First-principles data

Calculations on a Cr dopant on a vanadium site (Cr_V) in monoclinic niobium vanadium carbide (Nb2V2C3) (space group C2/m) (25% Cr doping) with HSE06 hybrid DFT yield a DOS within ~0.4 eV of EF of 0.322 states/eV per atom. With r2SCAN+rVV10, we obtain for a Br dopant on a Cl site (Br_Cl) in orthorhombic CrFCl2 (space group Immm) (1 in every 16 substituted) a theoretical largest eigenvalue gap in the neighborhood of the Fermi level of 2.217 eV and a theoretical gap between the highest occupied and lowest unoccupied levels of 2.217 eV. Calculations on the (001) facet of orthorhombic potassium zirconium fluoride (KZrF5) (space group Immm) (film 9.1 angstroms in thickness) with r2SCAN-L yield an electron affinity χ of 3.20 eV. Calculations on orthorhombic In4NAs3 (space group Amm2) with SOGGA yield a DOS within ~0.4 eV of EF of 0.186 states/eV per atom. With PBEsol+DMFT, we obtain for orthorhombic intermetallic Mn2Pt6Ni (space group Fmmm) (remark: not the ground state) a largest local d moment surviving at long times in the paramagnet of 3.695 μB and a max. instantaneous d moment of 3.843 μB. Calculations on the (110) surface of Sc3Ru2Cu (space group P4/mmm) (6.8 Å film) with vdW-DF-C09 yield a work function Φ of 3.75 eV. Calculations on a Cd dopant on a Ge site (Cd_Ge) in L12 Ni3Ge (space group Pm-3m) (1 in every 8 substituted) with DFT (PBEsol) yield a substitution energy of 2.03 eV. Calculations on the (010) facet of orthorhombic Sc4CP2 (space group Pbam) (film 10.3 angstroms in thickness) with vdW-DF3-opt2 yield a work function Φ of 3.21 eV. Calculations on a Sb dopant on a Te site (Sb_Te) in trigonal HfTaSe3Te (space group P3m1) (1 in every 4 substituted) with r2SCAN+rVV10+SOC (remark: doubtful) yield a substitution energy of 0.89 eV. With HISS, we obtain for NaCd7O8 (space group P4/mmm) (far pair) (remark: doubtful: it includes the strain energy of another functional's geometry) an E_int of the pair (< 0 for attraction) of 0.195 eV. With MACE-MPA-0 (machine-learned potential), we obtain for a neutral Zn monovacancy (V_Zn) in rhombohedral zinc chromium aluminum selenide (Zn2Cr3AlSe8) (space group R-3m) (28-atom simulation cell, with respect to the elemental phases) a formation energy E_f of 1.51 eV. With DFT (PBEsol), we obtain for a (100) slab of RhAs (rhodium monoarsenide) (approximately 11 Å thick, with Zr on the outermost As sites) a mean distance to the closest neighbouring atom of 2.457 Å, a distance between the outermost atomic planes of 10.60 Å and a minimum distance d_min from a substitution site to any atom in the rest of the slab of 2.517 Å. With r2SCAN meta-GGA, we obtain for an In dopant on a Nb site (In_Nb) in tetragonal strontium niobium oxide (Sr2NbO4) (space group I4/mmm) (1 in every 5 substituted) a substitution energy of 1.88 eV. With HSE06 hybrid DFT, we obtain for a Cd dopant on a Ga site (Cd_Ga) (site 2 of 3) in triclinic ordered In0.625Ga0.375P0.625Sb0.375 (space group P1) (1 in every 6 substituted) a theoretical gap between the highest occupied and lowest unoccupied levels of 0.000 eV. With AM05, we obtain for a neutral Ga-on-In antisite (site 1 of 2) in In2Ga5Sb7 (space group P1) (28-atom cell) a theoretical gap between the highest occupied and lowest unoccupied levels of 0.033 eV. Calculations on Sr substituting for Ca in Ca2Nb2O7 (space group Fd-3m) (1 in 8) with HSE06 hybrid DFT yield a theoretical largest eigenvalue gap in the neighborhood of the Fermi level of 2.866 eV and a theoretical gap between the highest occupied and lowest unoccupied levels of 2.866 eV. Experiment gives undoped Ca2Nb2O7 (phase not stated) a band gap of 4.3 eV (powder). With DFT (PBEsol), we obtain for the (10-10) facet of hexagonal intermetallic La6GaSn2 (space group P-62m) (film 21.2 angstroms in thickness) a surface energy per unit area of 1.00 J m⁻². With OFR2, we obtain for Ta2W4PS9Se2 (space group P1) (far pair) a DOS within ~0.4 eV of EF of 0.448 states/eV per atom. With r2SCAN meta-GGA, we obtain for the (11-20) facet of hexagonal intermetallic UHg2 (space group P6/mmm) (film 7.6 angstroms in thickness) a DOS within ~0.2 eV of EF of 0.893 states/eV per atom, a DOS spin polarization near EF of 11.57 % and a maximum local spin moment of 3.128 μB. With PET-OMAD-S (machine-learned potential), we obtain for tetragonal scandium titanium arsenide (ScTi3As2) (space group I4mm) a mean atomic volume of 16.4 Å3/atom. With HSE06 hybrid DFT, we obtain for Zr3Pd2Pt2As4 (space group Fmm2) a theoretical density of 8.739 g/cm³, a mean distance to the closest neighbouring atom of 2.607 Å, a unit cell dimension a of 8.627 Å, a unit-cell edge length b of 8.648 Å, a lattice constant c of 11.98 Å and an average distance d_avg from Pt to the 7 nearest atoms of 2.625 Å. Calculations on trigonal intermetallic Fe9AlGa2 (space group P-3m1) with r2SCAN+rVV10 yield a mean atomic volume of 12.0 Å3/atom. With vdW-DF3-opt1, we obtain for a neutral Ar interstitial (Ar_i) in hexagonal niobium gallium nitride (Nb2GaN) (space group P63/mmc) (32-atom simulation cell) a DOS within ~0.4 eV of EF of 0.483 states/eV per atom. With DFT (PBEsol), we obtain for a neutral Cd monovacancy (V_Cd) in tetragonal ordered CdS0.5Se0.5 (space group I41/amd) (32-atom simulation cell) a DOS within ~0.4 eV of EF of 0.425 states/eV per atom.